First-principles data

Task: estimate the r2SCAN result for tetragonal Zn$_4$CoSc$_5$ [P4/mmm].
Answer: electrons per atom (filled shells, Sc 3d) 2.1, band centre from the Fermi level (filled shells, Sc 3d) -1.61 eV, electrons per atom (filled shells, Co 3d) 7.8, band centre from the Fermi level (filled shells, Co 3d) -2.00 eV, electrons per atom (filled shells, Zn 3d) 9.9 and band centre from the Fermi level (filled shells, Zn 3d) -7.24 eV

Task: estimate the r²SCAN+rVV10 result for RbMnBi [P4/nmm].
Answer: quadrupole coupling size (Mn) 10.5 MHz, highest NQR line (Mn) 3.14 MHz, field gradient Vzz (Bi) 1.25 ×10²¹ V/m², field gradient's asymmetry (Bi) 0.00, quadrupole coupling size (Bi) 12.7 MHz and highest NQR line (Bi) 2.12 MHz

Task: estimate the r²SCAN+rVV10 result for tetragonal Ag$_3$Te$_2$ [P4mm].
Answer: permittivity at 633 nm (ε1) 5.7 and permittivity at 633 nm (ε2) 3.4

Q: What does r2SCAN give for rhombohedral Sc$_8$C$_3$NS$_4$ [R-3m]?
A: The reflectance (450 nm) is 34 %, the reflectance (550 nm) is 36 %, the reflectance (633 nm) is 35 % and the reflectance (650 nm) is 34 %.